compound  case  functional  remark  result
gas-phase reaction BCl2(O2CH) → BHCl2 + CO2  -  ωB97M(2)//PBE0-D3(BJ)  not checked against measurements  Δ‡H at 298 K (one step) 166.2 kJ mol⁻¹
the gas-phase reaction TiCp(OMe)3 + SiH4 → TiCpH(OMe)2 + SiH3(OMe)  -  r2SCAN-D4//PBE0-D3(BJ)  not checked against measurements; the saddle lies below the separated products  one-step barrier height in enthalpy at 298 K with respect to the free reactants 44.5 kJ mol⁻¹
gas-phase reaction GaCl2(NHEt) → GaHCl2 + HN=CHMe  -  r2SCAN-D4//PBE0-D3(BJ)  not checked against measurements  Δ‡H at 298 K (one step) 145.3 kJ mol⁻¹
ligand redistribution CuCl(g) + SiH₂I₂(g) → CuI(g) + SiH₂ClI(g)  -  CCSD(T)//ωB97X-D3(BJ)  not checked against measurements; the saddle lies below the separated products; its basis overbinds saddles with such heavy atoms, so the barrier is probably too low  enthalpy barrier at 298 K with respect to the free reactants on the singlet potential energy surface -55.0 kJ mol⁻¹
the gas-phase reaction Te(OMe)2 + NH3 → Te(NH2)(OMe) + MeOH  -  ωB97M(2)//PBE0-D3(BJ)  not checked against measurements; the barrier from the reactants' complex may be much higher  one-step barrier height in enthalpy at 298 K with respect to the free reactants 75.8 kJ mol⁻¹
gas-phase reaction between VOCl₃ and SiH₄ yielding the addition product V(SiH₃)(OH)Cl₃  -  ωB97M-V//ωB97X-D3(BJ)  not checked against measurements  enthalpy barrier at 298 K with respect to the free reactants on the singlet potential energy surface 166.4 kJ mol⁻¹
gas-phase reaction GeCp2 + H2O → GeCp(OH) + CpH  -  CCSD(T)//PBE0-D3(BJ)  not checked against measurements; the barrier from the reactants' complex may be much higher  one-step barrier height in enthalpy at 298 K with respect to the free reactants 59.4 kJ mol⁻¹
gas-phase reaction Pb(OiPr)2 → PbH(OiPr) + Me2CO  -  ωB97M(2)//PBE0-D3(BJ)  not checked against measurements; the saddle lies below the separated products  Δ‡H at 298 K (one step) 102.5 kJ mol⁻¹
vapor-phase reaction of Pt(acac)2 with Zn(C₂H₅)₂ to form Pt(C₂H₅)(acac) and Zn(C₂H₅)(acac)  acac: acetylacetonate  PW6B95-D3(BJ)//ωB97X-D3(BJ)  not checked against measurements  enthalpy barrier at 298 K with respect to the free reactants on the singlet potential energy surface 77.1 kJ mol⁻¹
abstraction reaction SiCl(CH₃)₃ + H → SiCl(CH₂)(CH₃)₂ + H₂ in the gas phase  -  PW6B95-D3(BJ)//ωB97X-D3(BJ)  the same calculation in ωB97M-V missed its lab check on activation energies  298 K activation enthalpy for the doublet channel measured from the separated-reactant asymptote 29.8 kJ mol⁻¹
gas-phase reaction SiH2(CH3)2 → SiHCH3 + CH4  -  ωB97M(2)//PBE0-D3(BJ)  the same calculation in ωB97M-V missed its lab check on main-group barriers  one-step enthalpy of activation, 298 K 316.1 kJ mol⁻¹
insertion reaction RhCl(PF₃)₂ + SiH₂ → Rh(SiH₂Cl)(PF₃)₂ in the gas phase  -  PW6B95-D3(BJ)//ωB97X-D3(BJ)  the same calculation in ωB97M-V missed its lab check on activation energies  enthalpy barrier at 298 K with respect to the free reactants on the singlet potential energy surface -206.4 kJ mol⁻¹
gas-phase reaction cyclo[CH2CH2CH2CH2CH2CH2] → cyclo[CH2CH2CH2CH2CHCH] + H2  -  optB88-vdW//ωB97M-V  the same calculation in ωB97M-V missed its lab check on main-group barriers  one-step enthalpy of activation, 298 K 460.3 kJ mol⁻¹
ligand redistribution SiCl₄(g) + SiH₂I₂(g) → SiCl₃I(g) + SiH₂ClI(g)  -  PW6B95-D3(BJ)//ωB97X-D3(BJ)  not checked against measurements  enthalpy barrier at 298 K with respect to the free reactants on the singlet potential energy surface 167.5 kJ mol⁻¹
gas-phase reaction MoOF4 + SiH(OSiH3)3 → MoH(OSi(OSiH3)3)F4  second reactant: a molecular model of a hydride; surface modeled: silica  PBE0-D3(BJ)//ωB97X-D3(BJ)  not checked against measurements  enthalpy barrier at 298 K with respect to the free reactants on the singlet potential energy surface 111.6 kJ mol⁻¹
gas-phase reaction Mo((CH3)3CN)2(N(CH3)2)2 → Mo((CH3)3CN)2(CH3NCH2) + HN(CH3)2  -  r2SCAN-D4//PBE0-D3(BJ)  the same calculation in ωB97M-V missed its lab check on main-group barriers; the saddle lies below the separated products  one-step enthalpy of activation, 298 K 157.1 kJ mol⁻¹
the gas-phase oxidative addition Rh(CH2CHCH2)(CO) + Si2H6 → Rh(CH2CHCH2)(SiH3)2(CO)  -  ωB97M-V//ωB97X-D3(BJ)  this method missed its lab check on activation energies  enthalpy barrier at 298 K with respect to the free reactants on the singlet potential energy surface -126.5 kJ mol⁻¹
the gas-phase oxygen transfer MoOCl3 + CO → MoCl3 + CO2  -  ωB97M-V//ωB97X-D3(BJ)  this method missed its lab check on activation energies  298 K activation enthalpy for the doublet channel measured from the separated-reactant asymptote 145.5 kJ mol⁻¹
gas-phase reaction Ga(OMe)3 → GaH(OMe)2 + HCHO  -  PBE0-D3(BJ)  not checked against measurements  Δ‡H at 298 K (one step) 163.8 kJ mol⁻¹; single-step entropy of activation, ΔS‡, at 298 K and 1 bar -11 J/(mol K)
gas-phase reaction SiCl(CH3)3 + C6H5OH → Si(CH3)3(OC6H5) + HCl  second reactant: a molecular model of a phenolic hydroxyl; surface modeled: an oxidised carbon mask, or a resist  PW6B95-D3(BJ)//ωB97X-D3(BJ)  not checked against measurements  enthalpy barrier at 298 K with respect to the free reactants on the singlet potential energy surface 108.3 kJ mol⁻¹
gas-phase reaction Cu(OMe) → CuH + HCHO  -  r2SCAN-D4//PBE0-D3(BJ)  not checked against measurements  Δ‡H at 298 K (one step) 102.4 kJ mol⁻¹
gas-phase reaction Si(CH3)3(N(CH3)2) + SiH(NH2)3 → SiH(CH3)3 + Si(NH2)3(N(CH3)2)  second reactant: a molecular model of a hydride on nitride; surface modeled: silicon nitride  PW6B95-D3(BJ)//ωB97X-D3(BJ)  not checked against measurements  enthalpy barrier at 298 K with respect to the free reactants on the singlet potential energy surface 90.9 kJ mol⁻¹
gas-phase reaction VCp2 + H2O → VCp(OH) + CpH  -  ωB97M(2)//PBE0-D3(BJ)  not checked against measurements; the saddle lies below the separated products; the barrier from the reactants' complex may be much higher  one-step barrier height in enthalpy at 298 K with respect to the free reactants 120.4 kJ mol⁻¹
gas-phase reaction Cu(dmap) + H2O → Cu(OH) + Hdmap  dmap: 1-dimethylamino-2-propoxo  ωB97M(2)//PBE0-D3(BJ)  not checked against measurements; the saddle lies below the separated products; the reactants first form a complex; the barrier from the reactants' complex may be much higher  one-step barrier height in enthalpy at 298 K with respect to the free reactants -78.9 kJ mol⁻¹
gas-phase reaction Lu(NMe2)3 → LuH(NMe2)2 + MeN=CH2  -  r2SCAN-D4//PBE0-D3(BJ)  not checked against measurements; the saddle lies below the separated products  Δ‡H at 298 K (one step) 86.2 kJ mol⁻¹
the gas-phase oxidative addition W(CO)5 + CH4 → WH(CH3)(CO)5  -  CCSD(T)//ωB97X-D3(BJ)  the same calculation in ωB97M-V missed its lab check on activation energies; its basis overbinds saddles with such heavy atoms, so the barrier is probably too low  enthalpy barrier at 298 K with respect to the free reactants on the singlet potential energy surface 66.0 kJ mol⁻¹
the gas-phase reaction AlH2(CH2CHCH2) → AlH + CH3CHCH2  -  RPBE//PBE0-D3(BJ)  the same calculation in ωB97M-V missed its lab check on main-group barriers; the saddle lies below the separated products  one-step enthalpy of activation, 298 K 102.6 kJ mol⁻¹
the gas-phase reaction Al(CH3)3 + cyclo[OSiH2OSiH2OSiH2] → Al(OSiH2OSiH2OSiH2CH3)(CH3)2  second reactant: a molecular model of a siloxane ring of three Si; surface modeled: silica  PW6B95-D3(BJ)//ωB97X-D3(BJ)  not checked against measurements  enthalpy barrier at 298 K with respect to the free reactants on the singlet potential energy surface 17.4 kJ mol⁻¹
homogeneous gas-phase silylation step TiF₄ + SiHCl₃ → Ti(SiCl₃)F₃ + HF  -  PBE0-D3(BJ)//ωB97X-D3(BJ)  not checked against measurements  enthalpy barrier at 298 K with respect to the free reactants on the singlet potential energy surface 200.6 kJ mol⁻¹
MoF₆ + SiH₃N(CH₃)₂ → Mo(N(CH₃)₂)F₅ + SiH₃F (ligand exchange, gas phase)  -  ωB97M-V//ωB97X-D3(BJ)  not checked against measurements  enthalpy barrier at 298 K with respect to the free reactants on the singlet potential energy surface -5.2 kJ mol⁻¹
gas-phase reaction SiCl(CH3)3 + Si(OH)(NH2)3 → Si(CH3)3(OSi(NH2)3) + HCl  second reactant: a molecular model of a silanol on nitride; surface modeled: silicon nitride  r2SCAN-D4//ωB97X-D3(BJ)  not checked against measurements  enthalpy barrier at 298 K with respect to the free reactants on the singlet potential energy surface 89.3 kJ mol⁻¹
the gas-phase abstraction SiH3N(CH3)2 + H → SiH2N(CH3)2 + H2  -  r2SCAN-D4//ωB97X-D3(BJ)  the same calculation in ωB97M-V missed its lab check on activation energies  298 K activation enthalpy for the doublet channel measured from the separated-reactant asymptote -17.6 kJ mol⁻¹